Compound & System & Functional & Remark & log10 uptake rate on Ru(0001) minus log10 uptake rate on HfO₂ at 150 °C & log10 uptake rate on Ru(0001) minus log10 uptake rate on HfO₂ at 250 °C \\
\hline
bare Ru(0001) vs. a-HfO₂ (6.7 OH/nm²) & initial uptake of HfCl4 after the inhibitor butylphosphonic acid (100 Pa; a full layer wherever it stays), precursor at 10 Pa & transition-state theory on rev-vdW-DF2//r2SCAN+rVV10 (no better than guessing on published processes) & this method missed its lab check on sticking probabilities; first steps on ideal surfaces, not a film's selectivity; one patch of a glass that a learned potential made; this approach missed its lab check on selectivity; uptake on HfO2 may be too high; uptake on Ru(0001) is rough & -21.0 & -16.9 \\